Calculated properties

At the r2SCAN+rVV10 level, the reaction O-H* + BuCCH → O-(BuCCH·H)* (BuCCH = 1-hexyne) on amorphous Al₂O₃ surface bearing 7.2 OH groups per nm² (1.11 nm² cell) (remark: one patch of a glass that a learned potential made; other bonds change too; the slab has a lower form) shows a d_TS(H–C) of the bond formed in the reaction of 1.66 Å, a d_TS(C–O) of the bond formed in the reaction of 1.89 Å, an O–H separation at the saddle point for the bond that breaks of 1.06 Å, a lower bound on ν_imag of the transition state of 336 cm⁻¹ and a ZPE(TS) − ZPE(separated reactants) of 0.00 eV.
At the rev-vdW-DF2 level, the decomposition of adsorbed acetylacetonate to CH₃C(O)CHC(CH₂)O* and H* over Cu(111) (acac: acetylacetonate) shows a stretched C-H bond length in the TS geometry (bond breaking) of 1.68 Å, a rigid-slab imaginary frequency at the first-order saddle point, given as a positive number of 902 cm⁻¹, a net atomic Bader charges summed over the adsorbate in the transition state of -0.92 e and a change in forward activation energy on including zero-point energy of -0.19 eV.
At the DFT (LDA) level, wurtzite AlN with Ca on 16.7% of the cation sites and Zr on 16.7% of the cation sites ((0001) film at -3% biaxial strain, one quasi-random Al32Ca8Zr8N48 cell, single domain) (remark: not checked against measurements) shows a piezoelectric tensor component e33 of 1.26 C m⁻², a piezoelectric tensor component e31 of -0.94 C m⁻², a piezoelectric tensor component e15 of -0.66 C m⁻² and an effective thin-film piezoelectric coefficient e31,f of -1.53 C m⁻².
According to HSE06 on r2SCAN geometries, a Zn atom (neighbours O at 1.88, 1.96 and 1.97 Å; H at 1.68 Å; nearest metal Zn at 2.88 Å; 1.68 Å from the defect) at an O vacancy holding two H (charge 0; as two H on metals; the missing O was bonded to 3 In; nearest metals In at 2.0 Å, In at 2.2 Å, In at 2.5 Å, Zn at 2.6 Å and In at 3.6 Å) in amorphous In-Ga-Zn oxide (In:Ga:Zn = 3:1:1) (remark: such values missed their lab check; a learned potential made the glass) has a zinc-67 quadrupolar coupling C_Q of 16.1 MHz and an EFG asymmetry parameter η of 0.60.